crystal, system, theory, remark, "Cl 2p3/2 CLS relative to gas-phase TaCl5 (Cl bonded to Ta, averaged over 5 atoms) [eV]"
amorphous SiO2 with 4.1 OH per nm², "Cl atom (bonded to Ta; Cl-Ta 2.33 Å; one of 4 alike) of intact adsorbed TaCl5, coverage 0.69 per nm²", PBEsol ΔSCF on r²SCAN+rVV10 geometries, "not checked against measurements; one small patch, and a learned potential made the glass; the surface is metastable, as it has a lower form", -1.47